{"formula": "P-4m2 InGaP2 (100) [zincblende (110)] covered by Fm-3m NaCl (110), coincidence cell 4", "xc": "r²SCAN+rVV10 with HSE06 band edges", "band offset VBM(film) − VBM(substrate) [eV]": -3.47, "band offset CBM(film) − CBM(substrate) [eV]": 1.44}
{"formula": "CuNaSi3S7 (0001)", "sg": "P3_1", "xc": "r2SCAN", "E_surf [J/m2]": 0.33}